compound; space group; case; method; E_form [eV]
Co3Ga2Al; P4/mmm; neutral Co_{Al}, 24-atom host supercell, chemical potentials taken from the elemental phases; PBEsol; 1.85